First-principles data

r2SCAN meta-GGA gives the 197Au Mössbauer parameters of Pd$_5$Au$_2$Ga (I4/mmm, no. 139) a Mössbauer quadrupole splitting of gold of 0.18 mm/s, a principal component of the electric field gradient at the gold site of 1.74 ×10²¹ V/m² and a η of the EFG at Au of 0.00.
r2SCAN meta-GGA predicts that La$_4$RhGe (P2$_1$/m, no. 11) has a net magnetization of 0.00 μB/atom.
r2SCAN+rVV10 gives a film of gold(111) on palladium silicide (0001) an interfacial work of separation of 2.40 J/m2, a work of adhesion (capped at twice the metal surface energy) of 2.10 J/m2 and a contact angle of 0 degrees.
r2SCAN meta-GGA predicts that VS (P-6m2) (remark: The state that began with all its spins parallel has moments of quite other sizes, and lies 8.7 meV per spin above this order in r2SCAN, which is far less than in the model. So its spins don't follow the model, and none of these values can be relied on) has a paramagnetic Curie–Weiss temperature of 2.3 K.